First-principles data

With DFT-r2SCAN, we obtain for Mg3IrGa3Ge2 (space group #189) a V/N of 17.5 Å3/atom.
With DFT-r2SCAN, we obtain for HfSc3Zn2Al6 (space group #160) a formation enthalpy of -0.50 eV atom⁻¹.
Calculations on La3Bi2Se (space group #164) with PET-OMat-S (machine-learned potential) yield a lowest optical-branch frequency at the BZ center (negative for an imaginary mode) of 59.69 cm⁻¹.
Calculations on the (100) surface of IrNi (space group I41/amd) (7.3 Å film) with TM (remark: doubtful: it includes the strain energy of another functional's geometry) yield a surface energy σ of 3.28 J/m2.